Calculated properties

compound & system & functional & result \\
\hline
gaseous Te(SiH3)Cl⁻ & doublet, anion of: chloro(silyl)tellurium & ωB97X-D3(BJ) & tellurium–silicon distance 2.432 angstrom; tellurium–chlorine distance 2.911 angstrom; Cl–Te–Si angle 71 degrees \\
gaseous Te(SiH3)2 & - & PBE0-D3(BJ) & R(Te-Si), central atom-ligand 2.493 angstrom; IAO atomic charge at the Te centre -0.17 e; q_Bader(Te), central atom -0.88 e \\
gaseous Te(SiMe3)⁻ & singlet, anion of: (trimethylsilyl)tellurium & ωB97X-D3(BJ) & tellurium–silicon distance 2.406 angstrom \\
gaseous Te(SiMe3)Cl⁻ & doublet, anion of: chloro(trimethylsilyl)tellurium & ωB97X-D3(BJ) & tellurium–silicon distance 2.445 angstrom; tellurium–chlorine distance 2.930 angstrom; Cl–Te–Si angle 79 degrees \\
gaseous Te(SiMe3)⁺ & triplet, cation of: (trimethylsilyl)tellurium & ωB97X-D3(BJ) & tellurium–silicon distance 2.609 angstrom \\